* Si3Ge [Fmm2, no. 42]: GFN1-xTB (tight binding) volume per atom 23.7 Å3/atom
* PbGeSi8 [Cm, no. 8]: PBE volume per atom 22.4 Å3/atom